DFT results

With ωB97X-D3(BJ), we obtain for RhF6 + HI → RhF5I + HF (gas-phase protonolysis) a newly formed H–F bond distance in product 2 of 0.93 Å and a Mayer bond order (MBO) of the newly formed H–F bond in the second product of 0.97.
With ωB97X-D3(BJ), we obtain for the transition structure for gas-phase silyl-group transfer between WF6 and SiH4 to form W(SiH3)F5 and HF (singlet path) an interatomic distance R(H-F) of the incipient bond of 1.14 Å and a Mayer bond order of the forming H-F bond of 0.46.
With ωB97X-D3(BJ), we obtain for the gas-phase reaction MoOF4 + B(OH)(OSiH3)2 → MoO(OB(OSiH3)2)F3 + HF (second reactant: a molecular model of boron's hydroxyl; surface modeled: silica) a newly formed H–F bond distance in product 2 of 0.93 Å and a Mayer bond order (MBO) of the newly formed H–F bond in the second product of 0.97.
Calculations on the reactant complex (RC) for AlF3 + HN(CH3)2 → Al(N(CH3)2)F2 + HF (protolysis, gas phase) (singlet) with ωB97X-D3(BJ) yield a H–F distance (bond formed in the reaction) of 2.95 Å and a Mayer bond order for the hydrogen–fluorine bond established in the course of the reaction of 0.00.